{"formula": "Zr3In", "sg": "P63/mmc", "case": "(10-10) surface, 10.8 Å film", "xc": "HSE06", "N(E) within ~0.2 eV of EF [states/eV per atom]": 0.737}
{"formula": "tetragonal RhCu2In", "sg": "No. 119", "xc": "r2SCAN+SOC", "N(E) within ~0.2 eV of EF [states/eV per atom]": 0.327, "average Fermi velocity [10⁵ m/s]": 7.786}
{"formula": "tetragonal ZrTiCu", "sg": "No. 107", "xc": "r2SCAN+SOC", "N(E) within ~0.2 eV of EF [states/eV per atom]": 0.571, "average Fermi velocity [10⁵ m/s]": 3.438}
{"formula": "hexagonal tantalum arsenide(10-10) surface", "sg": "No. 194", "case": "thickness t = 17.3 Å", "xc": "HSE06", "N(E) within ~0.2 eV of EF [states/eV per atom]": 0.438}
{"formula": "hexagonal YNb2B6(10-10) surface", "sg": "No. 191", "case": "thickness t = 14.1 Å", "xc": "PBEsol", "N(E) within ~0.2 eV of EF [states/eV per atom]": 0.243}
{"formula": "ZrCoPt2", "sg": "I4/mmm", "case": "(100) surface, 3.9 Å film", "xc": "r2SCAN", "N(E) within ~0.2 eV of EF [states/eV per atom]": 0.882, "maximum spin magnetic moment on a single atom [μ_B]": 2.013}
{"formula": "tetragonal MgAgCu", "sg": "No. 129", "xc": "LDA", "N(E) within ~0.2 eV of EF [states/eV per atom]": 0.311}
{"formula": "monoclinic Ta3NbC(110) surface", "sg": "No. 12", "case": "thickness t = 6.3 Å", "xc": "r2SCAN", "N(E) within ~0.2 eV of EF [states/eV per atom]": 0.780}